Simulation summary

- aqueous-phase H2O2 oxidation of the SiH2(SiH3)-SiH3 cluster model of Si at its Si-Si bond, 1 further explicit water, etchant at 1 mol/L, multistep oxidation: DLPNO-CCSD(T)/CBS//B3LYP-D4 plus ωB97M-V/SMD solvation (remark: this method missed its lab check; the change with temperature is unreliable) log10 k (Eyring, per bond, k in s⁻¹, 80 °C, 1 M etchant) -10.6
- aqueous cleavage of the Si-N bond of the silicon oxynitride cluster model Si(OSiH3)(NH2)2-NHSiH3 by HF2⁻ with NH4⁺, 3 further explicit waters, etchant at 1 mol/L, its parts already together, associative path: r2SCAN-D4/SMD//B3LYP-D4 (remark: this method missed its lab check; the change with temperature is unreliable; probably overstates the barrier, as another protonated group would leave first; another path, with a much lower barrier, may be taken instead; ωB97M-V's Si-N barriers are far below those from measured etch rates) log10 of the Eyring rate constant per bond (s⁻¹) at 80 °C and 1 M preassociated etchant 5.0
- the aqueous cleavage of the Ge-Si bond of GeH(OH)2-SiH3 (a cluster model of SiGe) by OH⁻ with N(CH3)4⁺, 3 further explicit waters, etchant at 1 mol/L, its parts already together, associative path: ωB97M-V/C-PCM//B3LYP-D4 (remark: this method missed its lab check; the change with temperature is unreliable; ωB97M-V's barriers for Ge and SiGe are far above those from measured etch rates) log10 of the Eyring rate constant per bond (s⁻¹) at 80 °C and 1 M preassociated etchant 2.7
- aqueous cleavage of the Ti-N bond of Ti(OH)3-NHTi(OH)3 (a cluster model of the oxidised surface of a nitride of Ti) by NH2OH (by its O), 3 further explicit waters, etchant at 1 mol/L, a path on which the metal first binds the new group: PBE0-D3(BJ)/SMD//B3LYP-D4 (remark: this method missed its lab check; the change with temperature is unreliable; rough, as its top isn't a saddle; the metal has fewer neighbors than in many solids, so may react far more easily than its film; the metal may hold too few waters; ωB97M-V's barriers on metals are below measured ones; forms with a further bridge, which can be much lower, were left out) log10 k (Eyring, per bond, k in s⁻¹, 80 °C, 1 M etchant) 10.5
- NH4⁺-assisted cleavage by F⁻ of the Si–N bond in a Si(CH3)(NH2)2-NHSiH3 cluster representing SiCN in water, 3 further explicit waters, etchant at 1 mol/L, its parts already together, associative path: LC-ωPBE-D3(BJ)/SMD//B3LYP-D4 (remark: this method missed its lab check; the change with temperature is unreliable; probably overstates the barrier, as another protonated group would leave first; ωB97M-V's Si-N barriers are far below those from measured etch rates) log10 of the Eyring rate constant per bond (s⁻¹) at 80 °C and 1 M preassociated etchant 2.5
- the aqueous cleavage of the Si-N bond of Si(OH)3-NHSiH3 (a cluster model of silicon nitride) by HF, 1 further explicit water, etchant at 1 mol/L, associative path: DLPNO-CCSD(T)/CBS//B3LYP-D4 plus ωB97M-V/SMD solvation (remark: this method missed its lab check; the change with temperature is unreliable; ωB97M-V's Si-N barriers are far below those from measured etch rates) log10 k (Eyring, per bond, k in s⁻¹, 80 °C, 1 M etchant) 1.1
- aqueous oxidation of the Si-Si bond of SiF-Si across the dimer of a nine-atom cage cut from Si(100) and capped with H (a cluster model of silicon) by HO2⁻, 3 further explicit waters, etchant at 1 mol/L, multistep oxidation: r2SCAN-D4/SMD//B3LYP-D4 (remark: this method missed its lab check; the change with temperature is unreliable; rough, as its top isn't a saddle) log10 k (Eyring, per bond, k in s⁻¹, 80 °C, 1 M etchant) 7.5
- cleavage of the Si-O bond in Si(C6H5)(OH)2-OSiH3 by aqueous OH⁻, a cluster model for low-k dielectrics and silane monolayers, 3 further explicit waters, etchant at 1 mol/L, associative path: r2SCAN-D4/SMD//B3LYP-D4 (remark: this method missed its lab check; the change with temperature is unreliable) log10 k (Eyring, per bond, k in s⁻¹, 80 °C, 1 M etchant) 5.8
- oxidation of the Si–Ge bond in SiH(GeH3)(OH)-GeH3 (a cluster model of SiGe) by aqueous H2O2 in the presence of HCl, 3 further explicit waters, etchant at 1 mol/L, its parts already together, multistep oxidation: ωB97M-V/C-PCM//B3LYP-D4 (remark: this method missed its lab check; the change with temperature is unreliable; ωB97M-V's barriers for Ge and SiGe are far above those from measured etch rates) log10 of the Eyring rate constant per bond (s⁻¹) at 80 °C and 1 M preassociated etchant -2.4
- wet chemical oxidation of the Si-Ge bond in SiGe (cluster model SiH2(OH)-GeH3) by aqueous H2SO5, 3 further explicit waters, etchant at 1 mol/L, its parts already together, multistep oxidation: LC-ωPBE-D3(BJ)/SMD//B3LYP-D4 (remark: this method missed its lab check; the change with temperature is unreliable; a lower path may exist; ωB97M-V's barriers for Ge and SiGe are far above those from measured etch rates) log10 of the Eyring rate constant per bond (s⁻¹) at 80 °C and 1 M preassociated etchant -4.8, log10 of the Eyring rate constant per bond (s⁻¹) at 130 °C and 1 M preassociated etchant -3.7
- NH4⁺-assisted cleavage by F⁻ of the Si–Ge bond in a SiH(GeH3)2-GeH3 cluster representing SiGe in water, 3 further explicit waters, etchant at 1 mol/L, its parts already together, associative path: LC-ωPBE-D3(BJ)/SMD//B3LYP-D4 (remark: this method missed its lab check; the change with temperature is unreliable; ωB97M-V's barriers for Ge and SiGe are far above those from measured etch rates) log10 of the Eyring rate constant per bond (s⁻¹) at 80 °C and 1 M preassociated etchant -4.8
- cleavage of the Si–O bond by aqueous OH⁻ in the SiF3-OSi(OH)3 cluster model of SiO2, 2 further explicit waters, etchant at 1 mol/L, associative path: PBE0-D3(BJ)/SMD//B3LYP-D4 (remark: this method missed its lab check; the change with temperature is unreliable) log10 k (Eyring, per bond, k in s⁻¹, 80 °C, 1 M etchant) 1.6
- cleavage of the Ge–Si bond by aqueous OH⁻ in the Ge(SiH3)(OH)2-SiH3 cluster model of SiGe, 6 further explicit waters, etchant at 1 mol/L, associative path: LC-ωPBE-D3(BJ)/SMD//B3LYP-D4 (remark: this method missed its lab check; the change with temperature is unreliable; ωB97M-V's barriers for Ge and SiGe are far above those from measured etch rates) log10 k (Eyring, per bond, k in s⁻¹, 80 °C, 1 M etchant) -1.3
- the aqueous cleavage of the Si-C bond of Si(OH)3-C6H5 (a cluster model of a low-k film, as made or after a plasma) by HF, 3 further explicit waters, etchant at 1 mol/L, direct path with no adduct: ωB97M-V/C-PCM//B3LYP-D4 (remark: this method missed its lab check; the change with temperature is unreliable) log10 k (Eyring, per bond, k in s⁻¹, 80 °C, 1 M etchant) -8.4
- H3PO4-assisted Ge-Si hydrolysis step in aqueous etching of SiGe (modeled by the Ge(SiH3)2(OH)-SiH3 cluster), 3 further explicit waters, etchant at 1 mol/L, direct path with no adduct: ωB97M-V/C-PCM//B3LYP-D4 (remark: this method missed its lab check; the change with temperature is unreliable; ωB97M-V's barriers for Ge and SiGe are far above those from measured etch rates) log10 k (Eyring, per bond, k in s⁻¹, 80 °C, 1 M etchant) -15.6, log10 k (Eyring, per bond, k in s⁻¹, 160 °C, 1 M etchant) -12.2
- the aqueous cleavage of the Si-N bond of Si(OH)3-NHSiH3 (a cluster model of silicon nitride) by HF2⁻, 2 further explicit waters, etchant at 1 mol/L, associative path: DLPNO-CCSD(T)/CBS//B3LYP-D4 plus ωB97M-V/SMD solvation (remark: this method missed its lab check; the change with temperature is unreliable; ωB97M-V's Si-N barriers are far below those from measured etch rates) log10 k (Eyring, per bond, k in s⁻¹, 80 °C, 1 M etchant) 2.3